O₆WY₂ (P2/c), (100) facet, a half layer of YO₂ termination above O, from the bulk band edges by DFT-HSE06 -> electron affinity 2.65 eV
I₃NdO₉ (P2₁/c), substitutional calcium on the neodymium site (CaNd) by DFT-HSE06 (remark: 4f levels left out) -> transition level above valence band (+1/-1) 1.03 eV, transition level below conduction band (+1/-1) 3.88 eV
beta-Ga₂O₃, nitrogen-zinc pair (NO–ZnGa) by DFT-HSE06 -> transition level above valence band (+3/+2) 1.28 eV, transition level below conduction band (+3/+2) 2.90 eV, transition level above valence band (0/-1) 2.19 eV, transition level below conduction band (0/-1) 2.00 eV, transition level above valence band (-1/-2) 3.14 eV, transition level below conduction band (-1/-2) 1.05 eV
BN (F-43m), boron vacancy (VB) by r²SCAN with HSE06 band edges (remark: further charges may be stable) -> unpaired electrons (charge -1) 2, unpaired electrons (charge -2) 1, unpaired electrons (charge -3) 0.00
As₂BK₃ (C2/c), substitutional beryllium on the boron site (BeB), in the growth that favours it most by r²SCAN+rVV10 with HSE06 band edges (remark: further charges may be stable) -> formation energy with Fermi level at valence band top (charge 0) 0.83 eV, formation energy with Fermi level at valence band top (charge -1) 1.77 eV
Ba₂ClN (R-3m), (10-14) facet, Ba termination above NCl, from the bulk band edges by r²SCAN+rVV10 -> electron affinity 1.25 eV
BaBr₆Th (Pmma), substitutional oxygen on the bromine site (OBr), site 4i at 0.07 0 0.86, in the growth that favours it most by r²SCAN+rVV10 with HSE06 band edges -> formation energy with Fermi level at valence band top (charge +1) 2.03 eV, formation energy with Fermi level at valence band top (charge -1) 2.84 eV
inverse spinel Mg₂O₄Sn (Imma), substitutional aluminum on the tin site (AlSn) by r²SCAN with HSE06 band edges (remark: further charges may be stable) -> emission width at 300 K (electron capture at charge 0) 0.72 eV
α-P₄Ru, (010) facet, P termination above P and Ru, from the bulk band edges by DFT-r2SCAN -> ionization potential 5.44 eV
ZrₓTi₁₋ₓN (x = 0.733) (Fm-3m), random solid solution by DFT-r2SCAN -> formation energy -1.89 eV/atom
BrMgSbSr (R-3m) by r²SCAN+rVV10 -> layer electron affinity 3.20 eV, layer thickness between outermost nuclei 10.87 Å, layer strain when freed -1.1 %, layer spacing in the crystal 13.18 Å, shortest contact between layers 3.72 Å
CdSe₈Zn₇ (F-43m), selenium-on-cadmium antisite defect (SeCd) by r²SCAN with HSE06 band edges (remark: further charges may be stable) -> zero phonon line (electron capture at charge +1) 1.46 eV, relaxation energy (electron capture at charge +1) 0.42 eV, mean phonon energy (electron capture at charge +1) 22 meV, lower bound on the Huang Rhys factor (electron capture at charge +1) 18.9, classical barrier to nonradiative capture (electron capture at charge +1) 0.65 eV, emission peak if radiative (electron capture at charge +1) 1.04 eV
1T-HfSe₂ (P-3m1), neutral selenium vacancy (VSe), Se-rich by r²SCAN+rVV10 -> unrelaxed formation energy 4.33 eV, change of net moment 0.0 μB
hexagonal La₂O₃, zinc diffusing interstitially, doubly positive by RPA+ on HSE06's orbitals (remark: The lowest form's or the saddle's largest moves, in the smaller cell and then in HSE06, add up to over 0.8 Å, so HSE06's value is less sure; this method missed its lab check) -> migration barrier (within the (0 0 1) plane) 0.34 eV
La4Si2O7Se3 (I41/amd), neutral Si vacancy, Si-rich by DFT-r2SCAN -> formation energy 8.92 eV
Fe₅Ga₃ (Cmmm), (110) facet, a half layer of FeGa termination above FeGa and 2 Fe by DFT-r2SCAN -> moment within spheres of topmost atoms (Fe) 2.88 μB
Sm(NH₂SO₃)₃·H₂O (P-1) by r²SCAN+rVV10 -> layer spacing in the crystal 8.44 Å, shortest contact between layers 1.84 Å
AgDy₃GeS₇ (P6₃), substitutional zirconium on the dysprosium site (ZrDy) by r²SCAN with HSE06 band edges (remark: 4f levels left out) -> transition level above valence band (+1/0) 2.07 eV, transition level below conduction band (+1/0) 0.86 eV
zinc-blende InP, carbon-vacancy pair (CP–VP) by DFT-r2SCAN -> transition level above valence band (+2/0) 0.17 eV
Ag₂SeSnTe₂ (Cmc2₁), substitutional nitrogen on the selenium site (NSe) by DFT-HSE06 -> transition level above valence band (0/-1) 0.08 eV, transition level below conduction band (0/-1) 0.45 eV
Ca₅SnTe₆ (C2/m), (131) facet, Ca₅SnTe₆ termination above Ca₅SnTe₆ by r²SCAN+rVV10 -> outer atoms move out from slab middle (Ca) -0.12 Å, outer atoms move out from slab middle (Te) 0.06 Å, outer atoms move out from slab middle (Sn) -0.10 Å
Ba3Sc2O5F2 (I4/mmm), (001) surface, ending in F over Ba, from the bulk band edges by DFT-HSE06 -> electron affinity -1.30 eV
Mg2HgCdSe4 (I-42m), (110) surface, ending in HgCdSe2 over Mg2Se2, from the bulk band edges by DFT-HSE06 -> electron affinity 4.65 eV
GdH2 (Fm-3m), (100) surface, ending in Gd over 2 H by DFT-r2SCAN -> work function 3.82 eV